Simulation summary

Fe4PtNi3 [C2/m] by PET-OMat-S (machine-learned potential) → K0 172 GPa
hexagonal titanium diboride by SevenNet-0 (machine-learned potential) → K0 257 GPa [lab value: bulk modulus = 240 GPa (hexagonal, from single-crystal elastic constants)]
Pb2HfTiO6 [R3m] by PBEsol → K0 140 GPa
Au3PdSn4 [P-3m1] by MACE-MPA-0 (machine-learned potential) → K0 78 GPa
Al3P2As [P3m1] by PET-OMAD-S (machine-learned potential) → K0 78 GPa
Cr2CO [R-3m] by PET-OMat-S (machine-learned potential) (remark: not the ground state) → K0 143 GPa
MgZnO2 [Pmc21] by PBE → K0 121 GPa
ReSTe [P63mc] by PBE+D3(BJ) → K0 58 GPa
elemental silicon-I by r2SCAN → K0 97 GPa [lab value: bulk modulus = 99 GPa (diamond)]
Li2AgTl [Fm-3m], fixed Li2AgSn cell by PBE → K0 41 GPa
Nb2MoSi6 [Immm] by PET-OMat-S (machine-learned potential) → K0 175 GPa
cubic trilithium bismuthide by PBEsol → K0 30 GPa
Cd2Zn5S6Se [R3m] by SevenNet-l3i5 (machine-learned potential) → K0 62 GPa
ordered W0.5Mo0.5Ru3 [P-6m2] by PET-OMat-S (machine-learned potential) → K0 257 GPa
ordered AlP0.25As0.75 [Pc] by GFN1-xTB (tight binding) → K0 68 GPa
ZrPtSe4 [P2/m] by rVV10 → K0 38 GPa